DFT results

formula, symmetry, method, result
TlW2MoO8, "P-3m1, No. 164", r2SCAN+U, ⟨V_Bader⟩(Tl) 28.6 Å^3; ⟨V_Bader⟩(W) 11.9 Å^3; ⟨V_Bader⟩(Mo) 12.4 Å^3; ⟨V_Bader⟩(O) 18.0 Å^3
CuMnNbS4, "Imma, No. 74", DFT (r2SCAN), ⟨V_Bader⟩(Cu) 13.6 Å^3; ⟨V_Bader⟩(Mn) 10.5 Å^3; ⟨V_Bader⟩(Nb) 12.3 Å^3; ⟨V_Bader⟩(S) 23.2 Å^3
FeNi2Ga3, "P4/mmm, No. 123", DFT (r2SCAN), ⟨V_Bader⟩(Fe) 12.3 Å^3; ⟨V_Bader⟩(Ni) 12.0 Å^3; ⟨V_Bader⟩(Ga) 12.4 Å^3
KNaMoBr6, "P-31c, No. 163", r2SCAN+U+rVV10, ⟨V_Bader⟩(K) 21.6 Å^3; ⟨V_Bader⟩(Na) 9.6 Å^3; ⟨V_Bader⟩(Mo) 13.8 Å^3; ⟨V_Bader⟩(Br) 40.7 Å^3
V2Rh3Cu, Cmmm, DFT (r2SCAN), ⟨V_Bader⟩(V) 9.5 Å^3; ⟨V_Bader⟩(Rh) 16.4 Å^3; ⟨V_Bader⟩(Cu) 11.2 Å^3
La4As3F, Cmmm, r2SCAN+rVV10, ⟨V_Bader⟩(La) 24.2 Å^3; ⟨V_Bader⟩(As) 34.0 Å^3; ⟨V_Bader⟩(F) 17.3 Å^3
BaZn2SnGe, "I4mm, No. 107", DFT (r2SCAN), ⟨V_Bader⟩(Ba) 26.8 Å^3; ⟨V_Bader⟩(Zn) 18.4 Å^3; ⟨V_Bader⟩(Sn) 29.5 Å^3; ⟨V_Bader⟩(Ge) 25.8 Å^3
C13H6S12, "P-1, No. 2", r2SCAN+rVV10, ⟨V_Bader⟩(C) 9.8 Å^3; ⟨V_Bader⟩(H) 6.2 Å^3; ⟨V_Bader⟩(S) 24.7 Å^3
CaTiNi2, P4/mmm, DFT (r2SCAN), ⟨V_Bader⟩(Ca) 13.8 Å^3; ⟨V_Bader⟩(Ti) 10.2 Å^3; ⟨V_Bader⟩(Ni) 20.5 Å^3
Yb2ZnOsO6, C2/m, DFT (r2SCAN), ⟨V_Bader⟩(Yb) 13.3 Å^3; ⟨V_Bader⟩(Zn) 8.4 Å^3; ⟨V_Bader⟩(Os) 10.7 Å^3; ⟨V_Bader⟩(O) 11.9 Å^3
Cr3Si4, "I4/mmm, No. 139", DFT (r2SCAN), ⟨V_Bader⟩(Cr) 10.4 Å^3; ⟨V_Bader⟩(Si) 12.5 Å^3
Ba8P4OF2, "I4/mmm, No. 139", r2SCAN+rVV10, ⟨V_Bader⟩(Ba) 28.0 Å^3; ⟨V_Bader⟩(P) 45.8 Å^3; ⟨V_Bader⟩(O) 15.1 Å^3; ⟨V_Bader⟩(F) 12.8 Å^3
AuBiAs, P3m1, DFT (r2SCAN), ⟨V_Bader⟩(Au) 23.1 Å^3; ⟨V_Bader⟩(Bi) 25.4 Å^3; ⟨V_Bader⟩(As) 22.1 Å^3
Ba8P3NBr4, R-3m, r2SCAN+rVV10, ⟨V_Bader⟩(Ba) 29.5 Å^3; ⟨V_Bader⟩(P) 41.6 Å^3; ⟨V_Bader⟩(N) 26.0 Å^3; ⟨V_Bader⟩(Br) 43.1 Å^3
CaNi2Ga2B, "P4/mmm, No. 123", DFT (r2SCAN), ⟨V_Bader⟩(Ca) 13.1 Å^3; ⟨V_Bader⟩(Ni) 13.2 Å^3; ⟨V_Bader⟩(Ga) 18.3 Å^3; ⟨V_Bader⟩(B) 10.3 Å^3
BaMg9Ag3, "C2/m, No. 12", DFT (r2SCAN), ⟨V_Bader⟩(Ba) 29.8 Å^3; ⟨V_Bader⟩(Mg) 14.7 Å^3; ⟨V_Bader⟩(Ag) 45.1 Å^3
RbCr2PaO8, "C2/m, No. 12", DFT (r2SCAN), ⟨V_Bader⟩(Rb) 27.2 Å^3; ⟨V_Bader⟩(Cr) 8.1 Å^3; ⟨V_Bader⟩(Pa) 16.2 Å^3; ⟨V_Bader⟩(O) 18.7 Å^3
MgRhP, "P-62m, No. 189", DFT (r2SCAN), ⟨V_Bader⟩(Mg) 5.3 Å^3; ⟨V_Bader⟩(Rh) 18.4 Å^3; ⟨V_Bader⟩(P) 20.0 Å^3
Ca2Ir4AlSi3, "P-4m2, No. 115", DFT (r2SCAN), ⟨V_Bader⟩(Ca) 12.4 Å^3; ⟨V_Bader⟩(Ir) 25.9 Å^3; ⟨V_Bader⟩(Al) 5.9 Å^3; ⟨V_Bader⟩(Si) 11.6 Å^3
Sm(IO3)3·2H2O, "P-1, No. 2", r2SCAN+rVV10, ⟨V_Bader⟩(Sm) 14.9 Å^3; ⟨V_Bader⟩(H) 1.8 Å^3; ⟨V_Bader⟩(I) 16.1 Å^3; ⟨V_Bader⟩(O) 15.2 Å^3
La4BiAs2P, "P2/m, No. 10", r2SCAN+rVV10, ⟨V_Bader⟩(La) 23.4 Å^3; ⟨V_Bader⟩(Bi) 42.7 Å^3; ⟨V_Bader⟩(As) 36.5 Å^3; ⟨V_Bader⟩(P) 35.7 Å^3
Fr2TmAgCl6, "Fm-3m, No. 225", r2SCAN+rVV10, ⟨V_Bader⟩(Fr) 41.0 Å^3; ⟨V_Bader⟩(Ag) 18.8 Å^3; ⟨V_Bader⟩(Tm) 13.6 Å^3; ⟨V_Bader⟩(Cl) 30.6 Å^3
Y2FeIn3, "P63/mmc, No. 194", DFT (r2SCAN), ⟨V_Bader⟩(Y) 18.4 Å^3; ⟨V_Bader⟩(Fe) 19.6 Å^3; ⟨V_Bader⟩(In) 27.3 Å^3
ordered Zr0.5Ti0.5CrFe, "Cm, No. 8", DFT (r2SCAN), ⟨V_Bader⟩(Zr) 14.6 Å^3; ⟨V_Bader⟩(Ti) 11.0 Å^3; ⟨V_Bader⟩(Cr) 14.4 Å^3; ⟨V_Bader⟩(Fe) 15.6 Å^3